Relaxed structures from a DFT study of Hg on Zn's site at the threading mixed (a+c) dislocation in ZnO (P63mc)

They can include metastable forms and reference structures, such as a clean host or a free molecule. Learned potentials proposed many of the starting structures, and made any amorphous part.

The defect in the dipole's cell (HgO336Zn335), relaxed in r2SCAN:
672
Lattice="19.4025 -19.5811 2.2742 19.1206 19.5811 -3.3933 0 0 10.4225" pbc="T T T"
O 17.088 12.115 -2.024
O 23.563 12.13 -1.994
O 15.59 15.003 -1.964
O 21.916 9.288 -1.907
O 20.344 12.13 -1.875
Zn 28.367 7.477 -1.759
O 18.884 14.932 -1.832
O 22.134 14.943 -1.823
Zn 13.803 10.292 -1.665
Zn 26.742 10.246 -1.606
O 17.648 17.732 -1.614
O 20.866 17.721 -1.61
Zn 15.452 13.083 -1.467
Zn 26.889 4.736 -1.358
Zn 25.16 7.481 -1.42
Zn 16.994 10.224 -1.428
Zn 23.539 10.268 -1.381
Zn 25.191 13.06 -1.397
Zn 18.688 7.387 -1.316
Zn 21.955 7.428 -1.281
Zn 20.277 10.229 -1.344
Zn 18.691 13.036 -1.303
Zn 21.98 13.057 -1.284
Zn 17.24 15.834 -1.188
Zn 20.516 4.655 -1.101
Zn 23.743 4.668 -1.144
Zn 20.511 15.829 -1.13
Zn 35.742 0.906 -0.977
Zn 32.539 1.284 -0.955
Zn 28.883 2.092 -1.025
Zn 25.755 1.906 -0.906
Zn 19.267 18.623 -0.896
Zn 19.357 1.895 -0.822
Zn 22.559 1.893 -0.832
Zn 30.659 -0.534 -0.742
O 32.906 4.765 -0.66
Zn 21.329 -0.897 -0.486
Zn 24.529 -0.894 -0.515
Zn 27.701 -0.842 -0.528
O 8.455 1.942 -0.519
O 11.655 1.884 -0.535
Zn 34.595 3.754 -0.431
O 7.22 4.707 -0.29
Zn 26.582 -3.668 -0.169
Zn 13.011 0.554 -0.219
O 31.693 -4.399 -0.135
O 10.551 4.625 -0.13
O 9.028 7.48 -0.086
Zn 29.869 -3.542 0.025
Zn 3.649 0.919 0.026
Zn 6.85 0.934 0.009
Zn 10.029 0.876 -0.003
O 29.879 4.761 0.033
O 10.686 10.325 0.054
Zn 28.381 -6.427 0.153
Zn 17.032 -3.75 0.153
Zn 5.586 3.734 0.243
O 12.302 7.388 0.166
O 28.271 7.525 0.206
Zn 8.834 3.714 0.304
O 13.954 4.402 0.35
O 13.852 10.312 0.33
Zn 31.58 3.973 0.435
Zn 7.363 6.541 0.433
O 26.676 10.292 0.361
Zn 31.613 -6.32 0.464
Zn 12.123 3.569 0.512
O 15.466 7.36 0.483
O 25.12 7.483 0.548
O 15.495 13.12 0.523
O 12.347 -4.736 0.646
O 26.855 4.705 0.608
Zn 10.592 6.468 0.601
Zn 29.944 6.621 0.628
O 17.021 10.246 0.553
O 23.508 10.295 0.585
O 25.133 13.116 0.576
Zn 15.582 -6.585 0.693
O 33.828 -1.725 0.671
O 18.715 7.368 0.662
O 21.949 7.414 0.689
O 20.274 10.241 0.666
O 18.696 13.073 0.674
O 21.959 13.098 0.686
O 10.746 -7.498 0.81
O 17.243 4.533 0.772
O 23.748 4.632 0.83
Zn 12.219 9.282 0.791
Zn 28.344 9.375 0.822
O 17.256 15.894 0.8
Zn 33.323 -3.64 0.869
O 28.963 1.969 0.947
O 20.531 4.609 0.884
Zn 13.819 6.323 0.935
O 20.491 15.884 0.853
Zn 14.009 -9.361 0.951
O 35.756 1 1.007
O 32.57 1.352 1.017
Zn 13.79 12.203 0.957
Zn 14.05 -3.935 1.052
O 25.795 1.844 1.077
Zn 26.777 6.595 1.091
Zn 15.377 9.264 1.072
Zn 25.137 9.349 1.139
O 19.233 18.689 1.082
O 7.596 -7.473 1.195
Zn 12.426 -6.599 1.229
O 9.297 -4.694 1.216
O 30.616 -0.564 1.21
O 16.168 1.707 1.181
O 19.377 1.819 1.164
O 22.588 1.835 1.152
Zn 28.494 3.843 1.17
Zn 18.622 9.274 1.178
Zn 21.929 9.308 1.217
Zn 17.057 12.11 1.211
Zn 20.336 12.132 1.242
Zn 15.556 14.958 1.241
Zn 17.065 6.456 1.254
Zn 23.585 6.526 1.328
Zn 23.573 12.135 1.26
Zn 10.824 -9.351 1.411
O 27.719 -0.928 1.443
Zn 35.488 -0.923 1.404
Zn 15.574 3.612 1.354
Zn 20.344 6.512 1.381
Zn 18.865 14.9 1.401
Zn 22.121 14.918 1.416
O 6.2 -4.636 1.475
O 11.329 -1.954 1.518
O 21.347 -0.97 1.497
O 24.555 -0.962 1.465
Zn 25.373 3.731 1.478
O 34.526 3.878 1.525
O 14.923 -1.385 1.555
O 18.124 -1.03 1.56
Zn 32.499 -0.635 1.579
Zn 18.895 3.714 1.551
Zn 22.164 3.726 1.579
Zn 17.633 17.671 1.612
Zn 20.845 17.681 1.619
Zn 9.256 -6.579 1.711
O 4.961 -1.828 1.749
O 8.165 -1.825 1.657
O 12.967 0.582 1.736
Zn 10.948 -3.844 1.769
O 23.358 -3.755 1.784
O 26.625 -3.748 1.822
Zn 27.457 1 1.786
Zn 30.694 1.499 1.79
Zn 34.227 1.961 1.814
O 20.138 -3.765 1.865
Zn 17.824 0.896 1.926
Zn 20.999 0.938 1.897
Zn 24.216 0.947 1.861
O 20.135 -14.891 2.041
O 23.355 -14.882 1.959
O 21.906 -6.548 2.037
O 25.149 -6.535 2.008
O 29.958 -3.647 2.03
O 3.67 0.962 2.007
O 6.876 0.984 1.988
O 10.047 0.95 1.969
O 21.9 -12.115 2.118
O 25.147 -12.095 2.083
O 23.569 -9.325 2.103
O 26.83 -9.296 2.142
O 28.42 -6.471 2.141
O 16.969 -3.888 2.114
Zn 7.824 -3.715 2.092
Zn 14.852 0.625 2.105
O 20.342 -9.344 2.217
O 18.695 -6.596 2.234
Zn 4.63 -3.716 2.229
Zn 22.968 -1.855 2.211
Zn 26.17 -1.842 2.206
Zn 29.4 -1.721 2.172
O 5.609 3.781 2.227
Zn 19.843 -18.691 2.344
O 16.978 -14.833 2.255
O 18.691 -12.096 2.297
Zn 19.77 -1.864 2.275
Zn 13.048 -1.46 2.34
Zn 9.826 -0.975 2.345
O 31.385 3.669 2.282
O 8.874 3.78 2.293
Zn 16.585 -1.979 2.376
Zn 6.585 -0.919 2.427
O 7.383 6.579 2.416
Zn 21.766 -15.878 2.547
O 17.116 -9.336 2.495
O 31.672 -6.321 2.468
Zn 21.772 -4.647 2.53
Zn 24.991 -4.628 2.498
Zn 3.357 -0.935 2.474
O 12.202 3.67 2.515
O 15.484 -12.083 2.638
Zn 28.284 -4.543 2.615
Zn 33.056 4.64 2.598
O 10.63 6.503 2.588
O 29.863 6.521 2.595
Zn 18.582 -15.902 2.674
Zn 23.536 -13.057 2.68
Zn 25.201 -10.233 2.735
Zn 23.54 -7.442 2.68
Zn 26.78 -7.402 2.716
O 15.492 -6.552 2.657
Zn 18.635 -4.698 2.713
Zn 11.73 1.737 2.684
Zn 2.071 1.854 2.734
Zn 5.279 1.883 2.703
Zn 8.49 1.874 2.713
Zn 20.325 -13.078 2.783
Zn 21.983 -10.267 2.779
Zn 28.434 -10.225 2.834
Zn 20.354 -7.473 2.801
O 12.247 9.283 2.786
O 28.286 9.311 2.788
O 13.923 -9.312 2.916
Zn 30.026 -7.351 2.914
O 13.851 -3.672 2.905
O 33.398 -3.567 2.876
Zn 7.235 4.676 2.935
O 13.862 6.316 2.937
Zn 17.153 -13.044 3.039
Zn 18.784 -10.259 2.974
Zn 31.584 -4.398 3.045
O 13.843 12.201 2.96
O 12.313 -12.056 3.12
Zn 17.168 -7.474 3.098
O 28.365 3.695 3.139
Zn 10.531 4.581 3.082
O 26.712 6.51 3.059
Zn 9.001 7.474 3.133
O 18.447 9.138 3.138
O 15.374 9.238 3.064
O 25.137 9.308 3.105
O 12.336 -6.51 3.197
Zn 15.508 -4.664 3.205
O 17.068 6.378 3.24
O 22.087 9.192 3.173
O 17.089 12.112 3.207
O 23.566 12.132 3.235
O 20.354 12.344 3.201
O 15.584 15.006 3.246
Zn 15.597 -10.251 3.325
Zn 30.055 4.692 3.281
O 23.569 6.44 3.301
Zn 10.635 10.333 3.27
O 10.74 -9.285 3.377
O 35.456 -0.854 3.381
O 15.627 3.518 3.36
O 20.338 6.468 3.365
Zn 12.232 7.377 3.373
O 18.864 14.975 3.386
O 22.148 14.979 3.393
Zn 13.993 -12.998 3.485
O 32.424 -0.595 3.542
O 18.902 3.643 3.543
O 25.304 3.632 3.453
Zn 13.834 4.396 3.53
Zn 28.372 7.476 3.451
Zn 13.773 10.297 3.55
Zn 14.008 -7.471 3.564
O 22.126 3.648 3.561
Zn 26.771 10.251 3.609
O 17.64 17.749 3.597
O 20.864 17.734 3.601
O 9.171 -6.505 3.679
O 10.808 -3.708 3.732
Zn 15.396 7.346 3.69
Zn 15.445 13.086 3.742
Zn 12.415 -10.221 3.779
O 24.145 0.857 3.843
O 27.367 0.894 3.775
O 30.61 1.341 3.76
O 34.221 2.089 3.788
Zn 25.167 7.476 3.786
Zn 16.941 10.214 3.783
Zn 23.579 10.262 3.828
Zn 25.202 13.065 3.811
Zn 12.514 -4.678 3.894
Zn 33.817 -1.856 3.881
O 17.782 0.821 3.904
O 20.951 0.856 3.877
Zn 26.891 4.732 3.853
Zn 18.654 7.347 3.904
Zn 21.981 7.402 3.937
Hg 20.232 10.221 3.888
Zn 18.682 13.077 3.908
Zn 21.999 13.096 3.936
Zn 17.194 4.563 3.986
Zn 17.22 15.856 4.025
Zn 10.845 -7.454 4.056
O 7.738 -3.633 4.064
O 14.771 0.562 4.065
Zn 20.515 4.645 4.105
Zn 23.751 4.647 4.072
Zn 20.509 15.841 4.075
O 4.578 -3.652 4.205
O 22.921 -1.927 4.19
O 26.129 -1.921 4.185
O 29.317 -1.876 4.162
Zn 35.742 0.904 4.233
Zn 28.884 2.09 4.186
O 19.856 -18.637 4.325
O 19.718 -1.94 4.253
O 12.96 -1.329 4.303
O 9.736 -0.882 4.332
Zn 32.54 1.285 4.256
Zn 25.758 1.899 4.307
Zn 19.263 18.629 4.315
Zn 7.64 -7.46 4.438
O 16.587 -2.108 4.353
O 6.516 -0.843 4.408
Zn 16.148 1.835 4.395
Zn 19.357 1.89 4.389
Zn 22.558 1.887 4.38
O 21.774 -15.832 4.527
Zn 9.331 -4.721 4.463
O 21.713 -4.693 4.505
O 24.963 -4.669 4.481
O 3.308 -0.871 4.454
Zn 30.66 -0.535 4.469
O 18.569 -15.836 4.649
O 28.292 -4.593 4.614
O 32.905 4.764 4.551
O 23.537 -13.021 4.658
O 25.203 -10.216 4.715
O 23.516 -7.451 4.657
O 26.792 -7.41 4.703
O 18.539 -4.76 4.68
Zn 6.197 -4.653 4.712
Zn 21.328 -0.9 4.725
Zn 24.528 -0.896 4.697
Zn 27.701 -0.844 4.683
O 2.024 1.911 4.711
O 5.237 1.94 4.682
O 8.455 1.942 4.692
O 11.656 1.884 4.677
O 20.304 -13.039 4.757
O 21.958 -10.25 4.752
O 28.46 -10.21 4.823
O 20.293 -7.487 4.77
Zn 11.247 -2.078 4.76
Zn 14.889 -1.312 4.787
Zn 18.109 -0.921 4.783
Zn 34.595 3.753 4.78
O 18.731 -10.25 4.942
O 30.08 -7.354 4.916
Zn 8.128 -1.875 4.888
O 7.22 4.707 4.922
O 17.102 -13.003 5.004
Zn 23.337 -3.689 5.012
Zn 26.581 -3.669 5.043
Zn 4.934 -1.864 4.978
Zn 13.009 0.551 4.992
Zn 18.279 -17.737 5.094
O 17.076 -7.512 5.065
O 31.69 -4.398 5.075
Zn 20.14 -3.685 5.099
O 10.553 4.625 5.082
O 9.028 7.48 5.125
Zn 23.394 -14.914 5.192
Zn 25.133 -6.484 5.239
O 15.35 -4.776 5.159
Zn 29.867 -3.542 5.237
Zn 3.649 0.917 5.238
Zn 6.849 0.933 5.22
Zn 10.03 0.876 5.208
O 29.879 4.762 5.245
Zn 20.2 -14.931 5.28
Zn 25.154 -12.097 5.314
O 15.515 -10.274 5.291
Zn 23.579 -9.298 5.338
Zn 21.915 -6.495 5.274
O 10.689 10.325 5.267
O 13.895 -13.05 5.449
Zn 21.938 -12.12 5.356
Zn 26.81 -9.274 5.369
Zn 28.379 -6.427 5.364
Zn 17.033 -3.752 5.365
O 12.303 7.39 5.377
O 28.271 7.527 5.418
Zn 17.076 -14.894 5.502
Zn 18.763 -12.113 5.542
Zn 20.382 -9.32 5.459
O 13.901 -7.522 5.528
Zn 18.736 -6.542 5.479
Zn 5.586 3.733 5.454
Zn 8.834 3.714 5.515
O 13.856 10.315 5.546
Zn 31.58 3.973 5.647
O 13.956 4.404 5.562
Zn 7.363 6.541 5.645
O 26.675 10.296 5.577
O 12.33 -10.274 5.743
Zn 17.187 -9.347 5.74
Zn 31.609 -6.317 5.675
Zn 12.125 3.57 5.724
O 15.466 7.362 5.692
O 15.501 13.119 5.732
O 26.854 4.706 5.819
Zn 10.593 6.469 5.812
Zn 29.944 6.622 5.839
O 25.122 7.484 5.756
O 17.048 10.23 5.772
O 23.489 10.281 5.802
O 25.13 13.116 5.784
Zn 15.579 -12.135 5.883
Zn 15.584 -6.586 5.904
O 12.348 -4.735 5.856
O 33.825 -1.724 5.883
O 18.709 7.402 5.89
O 21.955 7.442 5.914
O 18.72 13.068 5.892
O 21.938 13.094 5.913
O 10.75 -7.498 6.021
O 17.246 4.538 5.987
O 23.747 4.632 6.046
Zn 12.222 9.282 6.006
Zn 28.344 9.377 6.037
O 17.254 15.896 6.015
Zn 33.316 -3.638 6.08
O 20.532 4.614 6.089
Zn 13.819 6.325 6.146
O 20.278 10.249 6.134
O 20.492 15.89 6.061
Zn 14.014 -9.361 6.162
O 35.753 1.009 6.218
O 32.568 1.354 6.228
O 28.961 1.969 6.159
Zn 13.793 12.207 6.172
Zn 14.051 -3.936 6.263
O 25.794 1.844 6.29
Zn 26.778 6.596 6.301
Zn 15.382 9.264 6.279
Zn 25.137 9.349 6.343
O 19.232 18.691 6.295
Zn 12.422 -12.118 6.365
O 7.603 -7.471 6.404
Zn 12.429 -6.598 6.44
O 9.301 -4.692 6.427
O 30.614 -0.563 6.421
O 16.167 1.71 6.395
O 19.378 1.822 6.376
O 22.587 1.837 6.364
Zn 28.494 3.844 6.381
Zn 17.066 12.108 6.408
Zn 17.061 6.458 6.461
Zn 23.591 6.526 6.534
Zn 18.613 9.276 6.516
Zn 21.949 9.306 6.538
Zn 23.569 12.132 6.458
Zn 15.555 14.956 6.456
Zn 10.836 -9.35 6.622
Zn 35.48 -0.911 6.617
Zn 15.575 3.615 6.567
Zn 20.345 6.518 6.577
Zn 20.336 12.158 6.567
Zn 18.865 14.908 6.603
Zn 22.123 14.926 6.622
O 6.206 -4.632 6.684
O 11.33 -1.953 6.729
O 21.347 -0.969 6.708
O 24.555 -0.962 6.677
O 27.719 -0.928 6.655
Zn 25.374 3.731 6.692
O 34.524 3.882 6.736
O 14.923 -1.385 6.767
O 18.125 -1.029 6.772
Zn 32.497 -0.633 6.791
Zn 18.9 3.718 6.766
Zn 22.16 3.727 6.792
Zn 17.632 17.674 6.824
Zn 20.845 17.685 6.83
Zn 9.262 -6.576 6.922
O 8.167 -1.823 6.869
O 12.968 0.582 6.947
Zn 10.951 -3.843 6.98
O 23.358 -3.755 6.996
O 26.625 -3.748 7.034
O 4.965 -1.815 6.958
Zn 27.457 1 6.998
Zn 30.692 1.5 7.001
Zn 34.223 1.966 7.026
O 18.227 -17.669 7.07
O 20.138 -3.765 7.077
Zn 17.825 0.897 7.138
Zn 20.999 0.938 7.11
Zn 24.215 0.946 7.072
O 23.355 -14.882 7.17
O 21.906 -6.548 7.249
O 25.149 -6.535 7.219
O 29.958 -3.648 7.242
O 3.67 0.966 7.219
O 6.878 0.989 7.199
O 10.048 0.952 7.181
O 20.135 -14.891 7.252
O 21.899 -12.116 7.329
O 25.147 -12.095 7.295
O 23.569 -9.325 7.315
O 16.969 -3.888 7.326
Zn 7.83 -3.712 7.303
Zn 14.852 0.624 7.316
O 20.342 -9.344 7.428
O 26.831 -9.296 7.354
O 18.695 -6.596 7.446
O 28.421 -6.471 7.352
Zn 4.645 -3.699 7.443
Zn 22.968 -1.855 7.423
Zn 26.17 -1.842 7.418
Zn 29.4 -1.721 7.384
O 5.609 3.783 7.438
O 16.977 -14.833 7.466
O 18.691 -12.096 7.508
Zn 19.77 -1.864 7.487
O 31.384 3.672 7.494
O 8.876 3.782 7.505
Zn 19.843 -18.693 7.555
Zn 16.586 -1.978 7.587
Zn 13.049 -1.461 7.552
Zn 9.828 -0.973 7.556
Zn 6.589 -0.914 7.639
O 7.385 6.581 7.627
O 17.116 -9.336 7.707
O 31.674 -6.321 7.679
Zn 21.772 -4.647 7.741
Zn 24.991 -4.628 7.709
Zn 3.357 -0.931 7.685
O 12.207 3.673 7.727
Zn 21.766 -15.879 7.758
O 15.484 -12.083 7.85
Zn 28.284 -4.543 7.827
Zn 33.054 4.643 7.81
O 10.635 6.505 7.799
O 29.858 6.523 7.807
Zn 18.581 -15.903 7.885
Zn 23.536 -13.057 7.892
Zn 25.201 -10.233 7.946
Zn 23.54 -7.442 7.891
Zn 26.781 -7.401 7.927
O 15.491 -6.551 7.869
Zn 18.635 -4.698 7.925
Zn 11.732 1.738 7.895
Zn 2.07 1.857 7.945
Zn 5.279 1.886 7.914
Zn 8.492 1.876 7.924
Zn 20.324 -13.079 7.994
Zn 21.983 -10.267 7.99
Zn 28.436 -10.225 8.047
Zn 20.354 -7.473 8.013
O 12.265 9.284 8
O 28.27 9.313 8.003
O 13.922 -9.312 8.128
Zn 30.028 -7.35 8.126
O 13.85 -3.671 8.116
O 33.399 -3.568 8.088
Zn 7.236 4.678 8.146
O 13.874 6.322 8.149
Zn 18.783 -10.259 8.185
O 13.848 12.199 8.173
Zn 17.153 -13.044 8.25
O 12.313 -12.055 8.331
Zn 17.168 -7.474 8.31
Zn 31.585 -4.398 8.258
O 28.361 3.698 8.35
Zn 10.533 4.582 8.293
O 26.702 6.516 8.271
Zn 9.004 7.474 8.344
O 15.425 9.246 8.273
O 25.092 9.311 8.312
O 12.336 -6.51 8.408
Zn 15.508 -4.664 8.416
O 17.097 6.418 8.448
Zn 15.596 -10.251 8.537
Zn 30.052 4.694 8.492
O 23.548 6.469 8.507
O 18.649 9.264 8.5
Zn 10.646 10.332 8.48
O 10.739 -9.284 8.59
O 35.455 -0.852 8.594
O 15.639 3.536 8.573
O 20.34 6.464 8.555
Zn 12.238 7.377 8.586
Zn 13.992 -12.999 8.696
O 25.296 3.643 8.666
Zn 13.839 4.401 8.742
Zn 14.007 -7.471 8.775
O 32.424 -0.595 8.754
O 18.905 3.65 8.756
O 22.125 3.655 8.774
O 9.169 -6.503 8.89
O 10.809 -3.706 8.944
Zn 15.406 7.353 8.907
Zn 12.414 -10.22 8.991
O 27.365 0.897 8.987
O 30.61 1.342 8.971
O 34.221 2.089 9
Zn 12.514 -4.677 9.107
Zn 33.816 -1.857 9.092
O 17.783 0.825 9.114
O 20.952 0.86 9.089
O 24.145 0.859 9.053
Zn 17.206 4.591 9.194
Zn 10.844 -7.452 9.268
O 7.737 -3.634 9.275
O 14.773 0.57 9.276
O 4.582 -3.65 9.42
O 22.921 -1.925 9.402
O 26.129 -1.92 9.397
O 29.316 -1.875 9.373
O 19.854 -18.63 9.537
O 19.719 -1.938 9.465
O 12.962 -1.325 9.514
O 9.736 -0.882 9.543
O 16.588 -2.105 9.564
O 6.517 -0.843 9.62
Zn 16.152 1.845 9.603
O 21.774 -15.829 9.738
Zn 7.638 -7.455 9.653
Zn 9.332 -4.72 9.676
O 21.713 -4.692 9.716
O 24.963 -4.668 9.693
O 3.309 -0.87 9.665
O 28.293 -4.593 9.826
O 18.568 -15.832 9.86
O 23.538 -13.02 9.87
O 25.205 -10.215 9.927
O 23.517 -7.451 9.868
O 26.794 -7.41 9.914
O 18.538 -4.758 9.891
Zn 6.199 -4.655 9.926
O 2.024 1.912 9.923
O 5.237 1.94 9.893
O 20.304 -13.038 9.968
O 21.958 -10.249 9.964
O 28.467 -10.209 10.035
O 20.293 -7.486 9.981
Zn 11.249 -2.076 9.971
Zn 14.892 -1.306 9.999
Zn 18.109 -0.918 9.994
O 30.083 -7.354 10.127
Zn 8.129 -1.875 10.099
O 17.101 -13 10.215
O 18.73 -10.249 10.153
Zn 23.338 -3.688 10.223
Zn 4.935 -1.862 10.192
Zn 18.277 -17.733 10.305
O 17.075 -7.511 10.277
Zn 20.14 -3.683 10.31
Zn 23.394 -14.913 10.403
O 15.349 -4.775 10.37
Zn 20.199 -14.929 10.491
Zn 25.155 -12.096 10.525
O 15.512 -10.272 10.502
Zn 23.58 -9.298 10.549
Zn 21.916 -6.494 10.485
Zn 25.135 -6.484 10.45
Zn 21.938 -12.119 10.568
Zn 26.815 -9.274 10.58
Zn 17.075 -14.892 10.713
O 13.893 -13.048 10.66
Zn 20.382 -9.32 10.67
O 13.899 -7.521 10.74
Zn 18.736 -6.541 10.69
Zn 18.762 -12.112 10.753
O 12.323 -10.272 10.956
Zn 17.186 -9.347 10.951
Zn 15.577 -12.133 11.095
Zn 12.419 -12.117 11.577
O 18.226 -17.667 12.282
